Calculated properties

[HISS] Au4Ti (space group I4/m, No. 87): near-Fermi-level density of states (DOS, window half-width ≈ 0.4 eV) = 0.439 states/eV per atom